First-principles data

electron-impact cracking of S2Cl2 gas to SSCl⁺ + Cl + 2e⁻, parent molecule: disulfur dichloride | PBE0-D3(BJ)//ωB97X-D3(BJ) (remark: not checked against measurements) | thermochemical threshold energy at 0 K 11.37 eV
H/Si(100)-(2×1) (1 ML, one H per dimer atom), B atom (in B2H5; bonded to 4 H and B) of the adsorbed product of the step Si-H* + B2H6 → Si-B2H5* + H2, coverage 0.85 per nm² | PBEsol ΔSCF on r2SCAN+rVV10 geometries (remark: not checked against measurements; the product may have lower forms; less sure, as electrons probably drifted into a level that the hole pulls down) | core-level B 1s binding-energy shift (relative to B bonded to 4 H and B in gaseous B2H6) -2.20 eV
a-InGaZnO (In:Ga:Zn = 4:1:1), O atom (bonded to 3 In and 1 Zn; 3.34 Å from the defect) at interstitial H (charge +1; as a hydroxyl; nearest metals In at 2.5 Å, In at 2.6 Å, In at 2.8 Å, Ga at 3.1 Å and In at 3.1 Å) | HSE06 on r2SCAN geometries (remark: such values missed their lab check; a learned potential made the glass) | quadrupole coupling C_Q of ¹⁷O 3.08 MHz
F⁻-mediated splitting of Si(OH)3-OSi(OH)3 (SiO2 model cluster) at its Si–O bond under aqueous conditions, 4 further explicit waters, etchant at 1 mol/L, associative path | LC-ωPBE-D3(BJ)/SMD//B3LYP-D4 (remark: this method missed its lab check; the change with temperature is unreliable) | log10 of the Eyring rate per bond in s⁻¹ (80 °C, 1 mol/L of etchant) 2.6
tetragonal P42/nmc Hf0.5Zr0.5O2 with Ba substituting 3.12% of the cation sites and charge-compensating vacancies on 1.56% of the O sites, clamped to the polar phase's (111) plane at -2% biaxial strain, in its own lowest orientation, one quasi-random Zr16Hf15BaO63 cell | DFT-PBEsol (remark: the same calculation in r2SCAN+rVV10 missed its lab check; the tetragonal cell is distorted, and is tetragonal only on average) | mean static permittivity (at fixed strain) 29.3 | static permittivity normal to the film (at fixed strain, with its fourfold axis at about 55° to the film's normal) 28.2 | lowest principal static permittivity (at fixed strain) 19.8 | middle principal static permittivity (at fixed strain) 29.9 | highest principal static permittivity (at fixed strain) 38.2
interstitial hydrogen impurity just beneath the (10-10) face of ruthenium, 1.4 H atoms/nm², most stable site 2.15 to 4.3 Å deep | rev-vdW-DF2 (remark: this method missed its lab check on pure metals) | absorption energy (H taken from gaseous ½ H2, negative if exothermic) 0.39 eV | energy relative to H on the surface 0.96 eV
gaseous iPrCp, name: isopropylcyclopentadienyl radical | ωB97M-V without VV10//ωB97X-D3(BJ) (remark: not checked against measurements) | mean static electronic polarizability 14.3 Å³
a-InGaZnO (In:Ga:Zn = 1:2:1), In atom (neighbours O at 2.05, 2.09, 2.13, 2.19, 2.23 and 2.59 Å; nearest metal Ga at 2.79 Å; 4.06 Å from the defect) at interstitial H (charge 0; as H on metal; nearest metals Zn at 1.7 Å, Ga at 2.3 Å, Ga at 2.6 Å, Ga at 2.9 Å and Ga at 3.0 Å) | LAK on r2SCAN geometries (remark: a learned potential made the glass; the isotropic part lacks core polarization; this form is never the stable one in HSE06) | isotropic ¹¹⁵In hyperfine coupling -23.6 MHz | principal ¹¹⁵In hyperfine value (smallest in size) -20.7 MHz | principal ¹¹⁵In hyperfine value (middle in size) -24.7 MHz | principal ¹¹⁵In hyperfine value (largest in size) -25.4 MHz
gas-phase dissociation Mn(MeCp)(CO)2 → Mn(MeCp)(CO) + CO | ωB97M-V//ωB97X-D3(BJ) (remark: not checked against measurements; a ground state's spin is unsure) | bond dissociation energy at 0 K 0.98 eV
ZrOs (Pm-3m), r2SCAN structure | DFT (r2SCAN) | ballistic conductance per area (across the (001) plane) 0.370 ×10¹⁵ S/m² | ballistic conductance per area (across the (110) plane) 0.380 ×10¹⁵ S/m² | ballistic conductance per area (across the (111) plane) 0.386 ×10¹⁵ S/m²
gas-phase reaction Zr(OMe)4 + H2S → Zr(OMe)3(SH) + MeOH | transition-state theory on CCSD(T)//PBE0-D3(BJ) (remark: not checked against measurements; the saddle lies below the separated products; the barrier from the reactants' complex may be much higher) | log10 of the rate per molecule in s⁻¹ under 100 Pa of the co-reactant (200 °C) 1.1 | log10 of the rate per molecule in s⁻¹ under 100 Pa of the co-reactant (300 °C) 1.5 | log10 of the rate per molecule in s⁻¹ under 100 Pa of the co-reactant (400 °C) 1.8
the reaction CH2CH* → C2H2* + H* on N-terminated ε-TaN(10-11) | rev-vdW-DF2 (remark: this method missed its lab check; the barrier may be too low, as DFT didn't follow the whole path) | activation barrier from the adsorbed reactant 0.38 eV
a-InGaZnO (In:Ga:Zn = 2:1:2), 15 O atoms (those within 4 Å of the defect) at an O vacancy holding two H (charge 0; as two H on metals; the missing O was bonded to 2 In and 2 Zn; nearest metals In at 2.2 Å, In at 2.2 Å, Zn at 2.6 Å, Zn at 3.1 Å and In at 3.7 Å) | DFT (r2SCAN) (remark: not checked against measurements; a learned potential made the glass) | mean initial-state O 1s binding-energy shift (relative to the same atoms without the defect) -0.06 eV
gas-phase dissociative electron attachment e⁻ + Ta(O)Me2 → Ta(O)Me⁻ + CH3 | r2SCAN-D4//ωB97X-D3(BJ) (remark: not checked against measurements) | thermochemical threshold energy at 0 K 2.10 eV
a-InGaZnO (In:Ga:Zn = 2:1:1), Ga atom (bonded to 4 O; 2.81 Å from the defect) at an O vacancy (charge 0; the missing O was bonded to 1 In and 2 Ga; nearest metals In at 1.5 Å, Ga at 1.7 Å, Ga at 2.8 Å, Zn at 3.2 Å and Zn at 3.3 Å) | LAK on r2SCAN geometries (remark: such values missed their lab check; a learned potential made the glass; the sign means little, as η is near 1) | quadrupole coupling C_Q of ⁷¹Ga -13.8 MHz
bare C54-TiSi2(001), C atom (bonded to O and 2 C) of intact adsorbed hexafluoroacetylacetone (enol), coverage 0.64 per nm² | r2SCAN ΔSCF on r2SCAN+rVV10 geometries (remark: not checked against measurements; the thin slab distorts; the surface is metastable, as it has a lower form) | core-level C 1s binding-energy shift (relative to C bonded to O and 2 C in gaseous Hhfac, 1.23, 1.43 and 1.54 Å from its heavy neighbours, after adding the adsorbate-free surface's work function) -4.29 eV | initial-state part of the C 1s shift (relative to C bonded to O and 2 C in gaseous Hhfac, 1.23, 1.43 and 1.54 Å from its heavy neighbours, after adding the adsorbate-free surface's work function) -1.45 eV | final-state (screening) part of the C 1s shift (relative to C bonded to O and 2 C in gaseous Hhfac, 1.23, 1.43 and 1.54 Å from its heavy neighbours, after adding the adsorbate-free surface's work function) -2.84 eV
InP (indium(III) phosphide) (F-43m), beryllium on the indium sublattice at the P-core 30° Shockley partial dislocation, Burgers vector 1/6⟨112⟩, line along ⟨110⟩, glide plane (111), core structure: glide set, with its core atoms paired along the line, one defect per 16.7 Å of line | DFT (r2SCAN) | distance from Be to its nearest atom (at the core, charge -1) 2.19 Å | Löwdin charge of Be (at the core, charge -1) 1.38 e | distance of its best site from the core's centre (charge -1) 6.5 Å | excess Voronoi volume of its best site in the clean core (charge -1) -2.6 %
reaction Mo(PhEt)2* → Mo(cyclo[C(CHCH3)CHCHCHCHCH])(PhEt)* + H* on Mo(110) precovered with 4.6 H per nm², 1.75 nm² cell, PhEt: ethylbenzene | harmonic transition-state theory on RPBE//rev-vdW-DF2 (remark: may be too fast, as any rise to the separated fragments isn't counted; the reactant is unbound in this method, so this means little) | log10 of the forward rate constant in s⁻¹ (200 °C) 11.0 | log10 of the forward rate constant in s⁻¹ (300 °C) 11.4 | log10 of the forward rate constant in s⁻¹ (400 °C) 11.7
the aqueous cleavage of the Si-O bond of Si(C2H5)(OH)2-OSiH3 (a cluster model of a low-k film or a silane's monolayer) by HF, 3 further explicit waters, etchant at 1 mol/L, associative path | PBE0-D3(BJ)/SMD//B3LYP-D4 (remark: this method missed its lab check) | Gibbs energy of the reactant complex relative to the separated reactants (25 °C) 15.9 kJ/mol | Gibbs energy of the first intermediate relative to the separated reactants (adduct, 25 °C) 69.1 kJ/mol | Gibbs energy of the second intermediate relative to the separated reactants (adduct, 25 °C) 52.4 kJ/mol | Gibbs energy of the product complex relative to the separated reactants (25 °C) 9.6 kJ/mol
gaseous SiEt2, name: diethylsilicon | r2SCAN-D4//ωB97X-D3(BJ) (remark: not checked against measurements) | vertical ionization energy 7.73 eV | adiabatic ionization energy 7.22 eV | vertical electron affinity 0.64 eV | anion vertical detachment energy 0.83 eV
gas-phase reaction CrO2Me2 → CrO2Me + Me | ωB97M(2)//PBE0-D3(BJ) | bond dissociation enthalpy at 298 K 270.4 kJ/mol
low-cristobalite SiO2 (101) facet terminated by single silanols at 4.9/nm², C atom (in a molecule with no bond to the surface; bonded to H, 2 C and Ru; one of 5 alike) of intact adsorbed (2,4-dimethylpentadienyl)(ethylcyclopentadienyl)ruthenium, coverage 0.61 per nm² | HSE06 ΔSCF on r2SCAN+rVV10 geometries (remark: its lab check passed, but had no case like this) | core-level C 1s binding energy (from the vacuum level of the adsorbate-free surface, calibrated to one measured line) 290.30 eV
MoNCl4(ad) → MoNCl3(ad) + Cl(ad) on β-Mo2N(001) (Mo/N-terminated) | rev-vdW-DF2 (remark: this method puts whole depositions too far uphill) | reaction energy (each species adsorbed separately) -1.13 eV
adsorbed Cl2 on a bare monoclinic ZrO2 (-111) surface, coverage 0.75 per nm², reacted: split into Cl (on O) and Cl (on Zr), 1 Cl-Cl bond opened | r2SCAN+rVV10 (remark: not checked against measurements; other products may be lower) | reactive adsorption energy from the gas (negative if exothermic) -1.52 eV
CuAl (C2/m), (001) surface, outer planes as cut: Al/Al/Al/Cu at depths of 0.0/0.2/0.4/1.7 Å, axes: 12.1 × 4.1 × 6.9 Å | r2SCAN+rVV10//rev-vdW-DF2 (remark: not checked against measurements) | surface energy (at mid-range chemical potentials) 1.8 J/m2
Cu substituting for Co at the Σ5 (310)[001] symmetric tilt grain boundary in fluorite CoSi2, one solute atom per 0.89 nm² | DFT-PBEsol (remark: not checked against measurements; the fracture surfaces are metastable) | Rice-Wang change in the work of separation per solute atom (negative if embrittling) (solute at its most stable site on either fracture surface) -0.60 eV
gaseous PdH2, name: palladium dihydride | ωB97M-V//ωB97X-D3(BJ) (remark: not checked against measurements; spin-contaminated) | anion vertical detachment energy 2.64 eV
removal of one neutral bromine atom from SiHBr3⁺ in vacuum to leave SiHBr2⁺ | ωB97M-V//ωB97X-D3(BJ) (remark: not checked against measurements) | dissociation energy at 0 K 1.10 eV
Al (aluminum) (Fm-3m), decohesion at a (111) layer of vanadium atoms substituting for aluminum, 3.63 V per nm² or 1 per 4 primitive cells of the plane, neutral cell, cut between atomic planes 2.30 Å apart | DFT (r2SCAN) | rigid separation energy (at a rigid opening of 0.25 Å) 0.167 J/m² | rigid separation energy (at a rigid opening of 0.45 Å) 0.446 J/m² | rigid separation energy (at a rigid opening of 0.51 Å) 0.537 J/m² | rigid separation energy (at a rigid opening of 0.65 Å) 0.748 J/m² | rigid separation energy (at a rigid opening of 0.9 Å) 1.081 J/m² | rigid separation energy (at a rigid opening of 1.4 Å) 1.542 J/m²
wurtzite ZnO (P63mc), N on O's site next to interstitial H, charge 0, atom: N with 1 H at 1.03 Å and 4 Zn at 2.02 to 2.03 Å, part of the defect | HSE06 ΔSCF on r2SCAN geometries (remark: such values missed their lab check) | core-level N 1s binding-energy shift (relative to N on O's site at charge -1) 2.17 eV
gas-phase ion-pair formation e⁻ + WF5(NEt2) → WF5⁻ + NEt2⁺ (rearranged) + e⁻ | r2SCAN-D4//ωB97X-D3(BJ) (remark: not checked against measurements) | thermochemical threshold energy at 0 K 6.40 eV
SiC (polytype 3C, space group F-43m, dopant Al, Si-site dopant occupancy 3.7%, concentration 1.8×10²¹ cm⁻³), periodic array of neutral dopants, at the undoped r2SCAN lattice, no spin-orbit coupling | TASK on r2SCAN geometries (remark: not checked against measurements) | band velocity relative to the undoped band's (corrected for the array's band folding, at the Fermi surface) 0.91 | spectral weight kept by the unfolded band (at the Fermi surface) 86 % | share of the band on Al (at the Fermi surface) 3.3 % | share of the band on the replaced atom before doping (at the Fermi surface) 1.0 %